Calculated properties

[DFT (PBE)] ordered Sn0.5Si0.5O2(1 1 0) (space group C222_1), 15.8 Å slab: E_surf = 0.5 J m⁻²
[DFT-LDA] Cs2PtH3F3 (space group Fmm2), (110) surface, 12.4 Å film (remark: doubtful: it includes the strain energy of another functional's geometry): E_surf = 0.2 J m⁻²
[PET-OMAD-S (machine-learned potential)] ordered Cd0.5Mg0.5S(11-20) (space group P3m1), 8.2 Å slab: E_surf = 0.5 J m⁻²
[PET-OMAD-S (machine-learned potential)] Ta1 Te4(1 1 0) (space group P4/mcc), 18.4 Å slab: E_surf = 0.2 J m⁻²
[PW91] corundum-type Ti2O3(0001), 9.3 Å slab (remark: doubtful: it includes the strain energy of another functional's geometry): E_surf = 1.6 J m⁻²
[DFT-LDA] InGa2Al2P5 (space group Imm2), (100) surface, 3.9 Å film: E_surf = 0.8 J m⁻²
[MACE-MPA-0+D3(BJ) (machine-learned potential)] Cl1 Cs1 I1 Tl1(1 1 0) (space group P4mm), 6.8 Å slab: E_surf = 0.2 J m⁻²
[DFT (PBEsol)] Mo2 W1(0 0 1) (space group Fmmm), 19.9 Å slab: E_surf = 3.2 J m⁻²
[DFT (PBE)] Cd3S2Te (space group P-3m1), (11-20) surface, 8.0 Å film: E_surf = 0.3 J m⁻²
[PBE+D3(BJ)] epsilon-Au3In(1 0 0), 9.4 Å slab (remark: doubtful: it includes the strain energy of another functional's geometry): E_surf = 1.4 J m⁻²
[LAK] TiO2(B) (space group C2/m), (0 0 1) facet, 12.7 Å slab (remark: doubtful: it includes the strain energy of another functional's geometry): E_surf = 0.6 J m⁻²; vs measured: TiO2 (rutile, P42/mnm): mean surface energy = 2.2 J/m² (calorimetry)
[DFT (PBEsol)] rock-salt PbSe(1 1 0) (space group Fm-3m), 13.1 Å slab: E_surf = 0.4 J m⁻²
[DFT (PBEsol)] rock-salt InN(0 0 1) (space group Fm-3m), 18.6 Å slab: E_surf = 0.9 J m⁻²
[CHGNet 0.3.0 (machine-learned potential)] O4 Ru1 Ti1(1 0 0) (space group Cmmm), 6.5 Å slab: E_surf = 0.5 J m⁻²
[EAM (force field)] Cu3Au-type AuAg3(1 1 1), 7.2 Å slab: E_surf = 0.9 J m⁻²
[DFT (PBEsol)] Ca1 H4 Rb2(0 0 1) (space group I4/mmm), 21.9 Å slab: E_surf = 0.1 J m⁻²